Computed values

low-density amorphous InGaZnO4 (5.53 g/cm³), O atom (bonded to 4 In at 2.11 to 2.21 Å), quenched structure 6, no defects by r2SCAN with semicore states (remark: such values missed their lab check; a learned potential made the glass) → NQCC C_Q for ¹⁷O 1.11 MHz
amorphous In-Ga-Zn oxide (In:Ga:Zn = 4:2:3), O atom (bonded to 1 In, 1 Ga and 2 Zn; 3.80 Å from the defect) at interstitial H (charge +1; as a hydroxyl; nearest metals Ga at 2.5 Å, In at 2.5 Å, In at 2.6 Å, Ga at 2.7 Å and In at 2.8 Å) by DFT-r2SCAN (remark: such values missed their lab check; a learned potential made the glass) → NQCC C_Q for ¹⁷O -2.62 MHz, EFG tensor asymmetry 0.37
a-In–Ga–Zn–O with cation ratio In:Ga:Zn = 3:1:1, O atom (bonded to 3 In and 1 Zn; 3.36 Å from the defect) at an O vacancy (charge +2; the missing O was bonded to 2 In and 2 Zn; nearest metals In at 2.0 Å, Zn at 2.3 Å, Zn at 2.3 Å, In at 3.0 Å and Zn at 3.4 Å) by HSE06 on r2SCAN geometries (remark: such values missed their lab check; a learned potential made the glass; includes a lasting rearrangement of the glass) → NQCC C_Q for ¹⁷O -2.59 MHz
a-In–Ga–Zn–O with cation ratio In:Ga:Zn = 1:3:2, O atom (bonded to 2 Ga and 1 Zn at 1.83 to 1.99 Å) (the lower in coupling of 2 such), quenched structure 4, no defects by DFT-r2SCAN (remark: such values missed their lab check; a learned potential made the glass) → NQCC C_Q for ¹⁷O 2.96 MHz, EFG tensor asymmetry 0.85
amorphous Ga-Zn oxide (Ga:Zn = 2:1), O atom (bonded to 3 Ga and 1 Zn; to 2 Ga and 1 Zn without the defect; 2.88 Å from the defect) at an O vacancy holding one H (charge +1; as H on metal; the missing O was bonded to 2 Ga and 1 Zn; nearest metals Ga at 1.8 Å, Zn at 2.0 Å, Ga at 2.5 Å, Zn at 3.1 Å and Ga at 3.3 Å) by DFT-r2SCAN (remark: such values missed their lab check; a learned potential made the glass) → NQCC C_Q for ¹⁷O -2.38 MHz, EFG tensor asymmetry 0.87
amorphous In-Ga-Zn oxide (In:Ga:Zn = 3:1:2), O atom (bonded to 2 In and 2 Zn; 3.27 Å from the defect) at interstitial H (charge -1; as a hydroxyl; nearest metals Zn at 2.2 Å, In at 2.5 Å, In at 2.7 Å, Ga at 3.3 Å and Ga at 3.3 Å) by LAK on r2SCAN geometries (remark: such values missed their lab check; a learned potential made the glass; the structure isn't a minimum in HSE06; it may ionize in a larger cell; metals trap two of the electrons, and in HSE06 such forms are almost never as stable as charge +1; includes a lasting rearrangement of the glass) → NQCC C_Q for ¹⁷O -3.03 MHz
non-crystalline Ga2O3, O atom (bonded to 4 Ga; 3.27 Å from the defect) at an O vacancy (charge +2; the missing O was bonded to 3 Ga; nearest metals Ga at 1.7 Å, Ga at 2.0 Å, Ga at 2.0 Å, Ga at 3.0 Å and Ga at 3.5 Å) by DFT-r2SCAN (remark: such values missed their lab check; a learned potential made the glass; includes a lasting rearrangement of the glass) → NQCC C_Q for ¹⁷O 3.44 MHz, EFG tensor asymmetry 0.64
amorphous In-Ga-O with In:Ga = 1:5, O atom (bonded to 1 In and 2 Ga; 3.32 Å from the defect) at interstitial H (charge -1; as a hydroxyl; nearest metals Ga at 2.5 Å, In at 2.6 Å, Ga at 2.7 Å, Ga at 3.0 Å and Ga at 3.1 Å) by LAK on r2SCAN geometries (remark: such values missed their lab check; a learned potential made the glass; metals trap two of the electrons, and in HSE06 such forms are almost never as stable as charge +1) → NQCC C_Q for ¹⁷O 4.15 MHz
amorphous In-Ga-O with In:Ga = 1:1, O atom (bonded to 3 In and 1 Ga at 1.82 to 2.41 Å), quenched structure 3, no defects by DFT-r2SCAN (remark: such values missed their lab check; a learned potential made the glass; the sign means little, as η is near 1) → NQCC C_Q for ¹⁷O -2.43 MHz, EFG tensor asymmetry 0.94
a-In–Ga–Zn–O with cation ratio In:Ga:Zn = 2:1:1, O atom (bonded to 2 In and 1 Zn; 3.16 Å from the defect) at interstitial H (charge -1; as a hydroxyl; nearest metals In at 2.5 Å, Zn at 2.5 Å, In at 2.6 Å, In at 2.6 Å and Zn at 2.7 Å) by LAK on r2SCAN geometries (remark: such values missed their lab check; a learned potential made the glass; metals trap two of the electrons, and in HSE06 such forms are almost never as stable as charge +1) → NQCC C_Q for ¹⁷O 3.68 MHz
a-In–Ga–Zn–O with cation ratio In:Ga:Zn = 5:1:6, O atom (bonded to 4 In; 3.17 Å from the defect) at an O vacancy holding one H (charge +1; as H on metal; the missing O was bonded to 4 In; nearest metals In at 1.9 Å, In at 2.3 Å, In at 2.3 Å, In at 2.4 Å and In at 3.8 Å) by HSE06 on r2SCAN geometries (remark: such values missed their lab check; a learned potential made the glass; the sign means little, as η is near 1) → NQCC C_Q for ¹⁷O -1.66 MHz
amorphous In-Ga-Zn oxide (In:Ga:Zn = 4:1:1), O atom (bonded to 3 In and 1 Ga; 3.33 Å from the defect) at an O vacancy (charge +2; the missing O was bonded to 2 In and 2 Zn; nearest metals In at 2.0 Å, Zn at 2.4 Å, In at 2.7 Å, Zn at 2.8 Å and In at 3.4 Å) by DFT-r2SCAN (remark: such values missed their lab check; a learned potential made the glass; includes a lasting rearrangement of the glass; the sign means little, as η is near 1) → NQCC C_Q for ¹⁷O 2.74 MHz, EFG tensor asymmetry 0.90
amorphous In-Ga-Zn oxide (In:Ga:Zn = 1:2:1), O atom (neighbours Ga at 1.81 Å (which has 4 O), In at 2.10 Å (5 O), In at 2.19 Å (6 O); 2.87 Å from the defect) at an O vacancy (charge +2; the missing O was bonded to 1 In, 1 Ga and 1 Zn; nearest metals Zn at 2.1 Å, Ga at 2.7 Å, In at 2.9 Å, Zn at 3.4 Å and Ga at 3.5 Å) by LAK on r2SCAN geometries (remark: such values missed their lab check; a learned potential made the glass; includes a lasting rearrangement of the glass) → NQCC C_Q for ¹⁷O 4.11 MHz, EFG tensor asymmetry 0.67
a-In–Ga–Zn–O with cation ratio In:Ga:Zn = 1:1:2, O atom (bonded to 2 In and 2 Zn; 2.69 Å from the defect) at interstitial H (charge +1; as a hydroxyl; nearest metals Ga at 2.4 Å, Zn at 2.5 Å, Zn at 2.6 Å, Zn at 2.8 Å and Ga at 2.9 Å) by DFT-r2SCAN (remark: such values missed their lab check; a learned potential made the glass) → NQCC C_Q for ¹⁷O -1.88 MHz, EFG tensor asymmetry 0.70
amorphous In-Ga-Zn oxide (In:Ga:Zn = 1:1:4), O atom (bonded to 3 In and 1 Zn; 2.98 Å from the defect) at an O vacancy holding one H (charge +1; as H on metal; the missing O was bonded to 4 Zn; nearest metals Zn at 2.0 Å, Zn at 2.0 Å, Zn at 2.0 Å, Zn at 3.0 Å and Zn at 3.4 Å) by LAK on r2SCAN geometries (remark: such values missed their lab check; a learned potential made the glass) → NQCC C_Q for ¹⁷O 2.56 MHz
non-crystalline In2O3, O atom (bonded to 3 In; 3.05 Å from the defect) at an O vacancy holding one H (charge +1; as H on metal; the missing O was bonded to 3 In; nearest metals In at 2.0 Å, In at 2.2 Å, In at 2.5 Å, In at 3.2 Å and In at 3.7 Å) by HSE06 on r2SCAN geometries (remark: such values missed their lab check; a learned potential made the glass) → NQCC C_Q for ¹⁷O 6.37 MHz
amorphous In-Ga-Zn oxide (In:Ga:Zn = 5:1:3), O atom (bonded to 3 In; 3.75 Å from the defect) at interstitial H (charge +1; as a hydroxyl; nearest metals In at 2.6 Å, Zn at 2.6 Å, In at 2.6 Å, In at 2.6 Å and In at 2.7 Å) by HSE06 on r2SCAN geometries (remark: such values missed their lab check; a learned potential made the glass) → NQCC C_Q for ¹⁷O 5.76 MHz
a-In–Ga–Zn–O with cation ratio In:Ga:Zn = 2:1:2, O atom (bonded to 2 In and 2 Zn; 2.90 Å from the defect) at interstitial H (charge -1; as H on metal; nearest metals Zn at 1.6 Å, Ga at 1.8 Å, In at 3.0 Å, Zn at 3.5 Å and In at 3.5 Å) by LAK on r2SCAN geometries (remark: such values missed their lab check; a learned potential made the glass; usually not the lowest form at this charge; includes a lasting rearrangement of the glass) → NQCC C_Q for ¹⁷O -1.65 MHz